Computed values

Task: estimate the r2SCAN result for Ca8Pd5Au [I-4].
Answer: states at Fermi level with spin-orbit coupling 0.43 per eV per atom